Simulation summary

We ran r2SCAN+rVV10 on 4H-SiC(000-1) (top C atoms each bonded to one H) after replacing 9.2 H/nm² with I (lateral cell area of 0.98 nm²) (remark: on the hexagonally stacked one of this polytype's two terraces; this coverage is unstable against its neighbours, or a lower structure was missed; this method missed its lab check on level shifts) and found that its E_vac(modified) − E_vac(unmodified), each relative to the potential deep in the slab is 1.25 eV. We ran LAK ΔSCF on r2SCAN geometries on a Ga atom (neighbours O at 1.86, 1.89, 1.98 and 2.07 Å; H at 1.65 Å; nearest metal Zn at 3.01 Å; 1.65 Å from the defect) at an O vacancy with one H 3.3 Å away (charge -1; as H on metal; the missing O was bonded to 2 Ga and 1 Zn; the metals nearest to the vacant site are In at 1.5 Å, Ga at 1.8 Å, Zn at 2.1 Å, In at 3.2 Å and Ga at 3.3 Å) in amorphous InGaZnO_x (In/Ga/Zn molar ratio 1/2/1) (remark: not checked against measurements; a learned potential made the glass; metals trap two of the electrons, and in HSE06 such forms are almost never as stable as charge +1; without the cell's charged background, about 0.2 eV higher per unit of positive charge) and found that its Ga 2p BE shift vs. mean Ga BE of the defect-free film is -0.21 eV. When the reaction O-H* + O-Hf(OtBu)3* → (O)2Hf(OtBu)2* + tBuOH (later ligand exchange; following O-H* + Hf(OtBu)4 → O-Hf(OtBu)3* + tBuOH; the grafted Hf is bonded to two O of the surface) on hydroxylated monoclinic HfO2(-111) surface with terminal and bridging OH densities of 2.3 and 2.3 nm⁻², respectively (1.31 nm² slab cell) is calculated with RPBE//r2SCAN+rVV10 (remark: not checked against measurements; may be largely strain), the surface reaction energy excluding product desorption is 1.12 eV. When the reaction Mo(CH2CHCH2)Cp(CO)2* + O* → Mo(CH2CHCH2)(CO)2* + cyclo[CH(O)CHCHCHCH]* on Mo(321) is calculated with harmonic transition-state theory on r2SCAN+rVV10//rev-vdW-DF2 (remark: the same calculation in rev-vdW-DF2 missed its lab check on barriers; an adsorbate's ring lies on the surface, and has nearly left its metal; the barrier may be far too high, as the path may not begin at the reactant's lowest pose; only an estimate, as no saddle converged), the log10(kf/s⁻¹) at 200 °C, per site at unit coverages is -15.3, the log10(kf/s⁻¹) at 300 °C, per site at unit coverages is -10.4 and the log10(kf/s⁻¹) at 400 °C, per site at unit coverages is -6.9. When the first intermediate in the aqueous cleavage of the Si-Si bond of SiH2(OH)-SiH3 (a cluster model of silicon) by OH⁻ with N(CH3)4⁺ (3 further explicit waters, etchant at 1 mol/L, its parts already together, associative path; at this point: adduct) is calculated with B3LYP-D4/C-PCM, the interatomic distance r(Si-Si) for the bond to the departing group is 2.365 angstrom. We ran r2SCAN+rVV10 with HSE06 band edges on a carbon dopant on a magnesium site (CMg) in Mg3CdTe4 (space group P-43m) (alloy with ordered site occupancies) (remark: spin-orbit coupling matters here, and is left out; the host's gap may be too narrow) and found that its (2+/1+) double donor level above the valence band is 0.52 eV, its (2+/1+) double donor level below the conduction band is 2.23 eV, its (1+/0) donor level above the valence band is 0.99 eV and its (1+/0) donor level below the conduction band is 1.76 eV. We ran ωB97X-D3(BJ) on the gas-phase silylation W((CH3)3CN)2(N(CH3)2)2 + Si2H6 → W((CH3)3CN)2(N(CH3)2)(SiH3) + SiH3N(CH3)2 and found that its d(W–Si) of the new bond in the first product is 2.54 angstrom, its first-product Mayer bond order for the newly created W–Si bond is 1.00, its Hirshfeld atomic charge of tungsten in product 1 is 0.50 e, its r(Si–N) for the bond formed in the second product is 1.72 angstrom, its Mayer bond order (MBO) of the newly formed Si–N bond in the second product is 1.11 and its Hirshfeld charge on Si in the second product is 0.34 e. We ran DD-PBE0 on HSE06 geometries on C on N's site next to Y on Al's site in wurtzite AlN (space group P63mc) (charge 0, spin 1/2, about C3v symmetry, nucleus: Al with 3 N at 1.88 to 1.89 Å and 1 C at 1.94 Å, 1.94 Å from the atom with the most spin, mean of 3 alike) and found that its ²⁷Al CQ is -2.92 MHz and its site spin magnetisation (Voronoi-cell integration) is 0.006 electrons. We ran RPBE on r2SCAN geometries on vacancy-mediated migration of potassium in VN (space group P-6m2) (substitutional on the V site, paired with a V vacancy, chemical potentials limited by the elemental phases or spontaneous vacancy formation, competing compounds neglected) (remark: the same calculation in r2SCAN missed its lab check; a structure wasn't relaxed in its final electronic state; diffusion in real samples may be far faster) and found that its activation energy for diffusion including vacancy formation in the vanadium-rich limit is 5.66 eV and its activation energy for diffusion including vacancy formation in the nitrogen-rich limit is 3.71 eV. We ran r2SCAN+rVV10 on an isolated Mn adatom on Cu(100) under 3% biaxial compressive strain and found that its adatom–Cu bond length (shortest) at the lowest-barrier diffusion transition state is 2.40 angstrom, its Δz from the clean surface's topmost atom, at the saddle point of the hop with the lowest activation energy is 1.98 angstrom, its Bader charge at the saddle point of the lowest-barrier hop is 0.54 e and its magnitude of the adatom's Hirshfeld spin moment at the transition state of the lowest-barrier hop is 4.93 μ_B. When an In atom (bonded to 5 O; 3.75 Å from the defect) at interstitial H (charge +1; as a hydroxyl; nearest metals In at 2.6 Å, In at 2.7 Å, In at 2.7 Å, In at 2.9 Å and In at 2.9 Å) in amorphous-phase In2O3 is calculated with HSE06 on r2SCAN geometries (remark: such values missed their lab check, which had only other elements; a learned potential made the glass), the C_Q(¹¹⁵In) is -251 MHz. We ran HSE06 ΔSCF on r2SCAN geometries on S on Sb's site in zinc-blende GaSb (space group F-43m) (charge +1, atom: Ga with 1 S at 2.54 Å and 3 Sb at 2.67 Å, 2.5 Å from the defect) (remark: such values missed their lab check, which had only other elements; one k-point can split like atoms by about 0.3 eV) and found that its Ga 2p XPS chemical shift relative to the defect-free host is 0.63 eV.